Calculated properties

Task: estimate the ωB97M-V//ωB97X-D3(BJ) result for loss of O⁻ from gaseous SeOF$_4$⁻ to give SeF$_4$ (remark: not checked against measurements).
Answer: dissociation energy at 0 K 4.06 eV

Q: What does GGA-PBEsol give for Ge migration by the vacancy mechanism in Cu (space group Fm-3m) (path: the lowest for long-range travel, on Cu's site, paired with a vacancy of Cu)?
A: The migration barrier is 0.82 eV.

Task: estimate the r2SCAN-D4//ωB97X-D3(BJ) result for the gas-phase dissociative ionization e⁻ + AlMe2(OCH2CF3) → AlMe2⁺ + OCH2CF3 + 2 e⁻ (remark: not checked against measurements).
Answer: thermochemical threshold energy at 0 K 11.18 eV

Q: What does r2SCAN ΔSCF on r2SCAN+rVV10 geometries give for a surface Mo atom (bonded to 10 Mo, and to Br of the adsorbate; level with the adsorbate-free surface's top heavy atom; one of 4 alike) beside intact adsorbed HfBr4 on bare (110)-oriented molybdenum surface (areal coverage of 0.89 per square nanometer) (remark: its lab check passed, but had no case like this; partly dissociated, with a bond stretched by over 18%)?
A: The core-level Mo 3d5/2 binding energy (from the Fermi level, calibrated to one measured line) is 227.68 eV, the core-level Mo 3d5/2 binding-energy shift (relative to the substrate's own line) is -0.22 eV, the initial-state part of the Mo 3d5/2 shift (relative to the substrate's own line) is -0.06 eV and the final-state (screening) part of the Mo 3d5/2 shift (relative to the substrate's own line) is -0.16 eV.